DFT results

tetragonal Cr5B3 [#140]; r2SCAN; least unscreened plasma energy over polarisations: 4.40 eV; lowest plasmon: 13.15 eV; width of hyperbolic range: 0.00 eV
hexagonal MgRh6As4 [#187]; r2SCAN; least unscreened plasma energy over polarisations: 2.79 eV; lowest plasmon: 21.16 eV; width of hyperbolic range: 0.00 eV
orthorhombic CuPSe [#62]; r2SCAN; least unscreened plasma energy over polarisations: 1.20 eV
tetragonal BaRhAsF [#129]; r2SCAN; least unscreened plasma energy over polarisations: 0.12 eV
monoclinic Re3P4 [#12]; r2SCAN; least unscreened plasma energy over polarisations: 2.38 eV
Cu3Si [I4/mmm]; r2SCAN; least unscreened plasma energy over polarisations: 6.92 eV; lowest plasmon: 18.25 eV